rev-vdW-DF2 predicts that inward diffusion of O at the Al/Sc-terminated Al3Sc(111) surface (the most weakly bound atom of an adsorbed layer of 10.3 O atoms/nm² (9 per cell), with the others left on the surface, from its most stable site up to 2.15 Å deep to that 2.15 to 4.3 Å deep) (remark: not checked against measurements; the layer reconstructs the surface, and other reconstructions may be lower) has an overall energy barrier without zero-point correction of 1.86 eV, a zero-point energy (ZPE) contribution to the activation barrier of -0.04 eV and a prefactor of the rate constant at 300 °C of 1e+13 s⁻¹.

r²SCAN predicts that Zn on Al's site next to a vacancy of N in wurtzite AlN [P63mc] (charge 0, atom: N with 3 Al at 1.85 to 1.86 Å and 1 Zn at 2.02 Å, 2.0 Å from the defect) (remark: the vacancy's electrons may be shared out unevenly) has a N Bader charge q (ground state) of -2.23 e and a N Bader charge variation ΔQ with respect to the perfect lattice of 0.18 e.